First-principles data

Cl6CsTaTl (space group P3m1) was studied in DFT (PBEsol) (remark: doubtful: the cell and its end members may not have kept one structure), where its mixing enthalpy with respect to P-3m1 Cs2TaCl6 and P-3m1 Tl2TaCl6 equals 1.043 meV per atom.